Calculated properties

AlGaNP (P3m1), substitutional lead impurity at the gallium site (PbGa), 1 in every 9 substituted | PBEsol | energy of substitution 1.24 eV
Ga3PSb2 (P3m1), S substituting for P (site 1 of 2), 1 in 6 | PBE | energy of substitution 0.02 eV
HfSSe (P3m1), substitutional bromine impurity at the selenium site (BrSe), 1 in every 9 substituted | r²SCAN+D3(BJ) | energy of substitution -0.11 eV
modified-fluorite ruthenium oxide, substitutional chlorine impurity at the oxygen site (ClO), 1 in every 16 substituted | PW91 (remark: doubtful: it includes the strain energy of another functional's geometry) | energy of substitution 2.88 eV
MgO (Fm-3m), Cu substituting for Mg, 1 in 16 | SevenNet-0 (machine-learned potential) | energy of substitution 4.60 eV
Al<sub>2</sub>Zr<sub>4</sub>CS (P-3m1), substitutional boron impurity at the carbon site (BC), 1 in every 4 substituted | PBEsol | energy of substitution 1.20 eV
Sn<sub>4</sub>Ge<sub>2</sub>Se<sub>3</sub>Te<sub>3</sub> (Pm), substitutional gold impurity at the germanium site (AuGe) (next to 1 Se and 5 Te), 1 in every 4 substituted | PBEsol | energy of substitution 0.53 eV
LiAlS<sub>2</sub> (lithium aluminum disulfide) (P3m1), substitutional tin impurity at the aluminum site (SnAl), 1 in every 9 substituted | PBEsol | energy of substitution 2.12 eV
ScLuY<sub>2</sub>O<sub>6</sub> (P3m1), substitutional magnesium impurity at the yttrium site (MgY) (site 2 of 2), 1 in every 8 substituted | MACE-MPA-0 (machine-learned potential) | energy of substitution 3.43 eV
HfZrN2 (P-1), C substituting for N (next to 4 Hf and 2 Zr), 1 in 16 | PET-OMat-S (machine-learned potential) | energy of substitution 1.36 eV
ordered Hf<sub>0.5</sub>Ti<sub>0.5</sub>Se<sub>2</sub> (P-3m1), substitutional zirconium impurity at the titanium site (ZrTi), 1 in every 4 substituted | PBE (remark: doubtful: it includes the strain energy of another functional's geometry) | energy of substitution -0.80 eV
ordered ZnSe<sub>0.5</sub>Te<sub>0.5</sub> (P2), substitutional iodine impurity at the tellurium site (ITe) (site 1 of 2), 1 in every 6 substituted | PBE+D3(BJ) (remark: doubtful: it includes the strain energy of another functional's geometry) | energy of substitution 0.27 eV
Cs3TaO8 (No. 121), fluorine on the oxygen site (FO) (site 1 of 2), 1 of 16 replaced | PBEsol | energy of substitution -2.32 eV
SnTiSe<sub>4</sub> (P2/m), substitutional arsenic impurity at the selenium site (AsSe) (next to 1 Sn and 2 Ti), 1 in every 16 substituted | LDA | energy of substitution 1.04 eV
RbLi2H3 (P-3m1), Zn substituting for Li, 1 in 8 | PET-OMat-S+D3(BJ) (machine-learned potential) | energy of substitution 1.89 eV
AlGa<sub>5</sub>P<sub>3</sub>As<sub>3</sub> (Pm), substitutional bismuth impurity at the arsenic site (BiAs) (site 2 of 3), 1 in every 6 substituted | LDA (remark: doubtful: it includes the strain energy of another functional's geometry) | energy of substitution 1.55 eV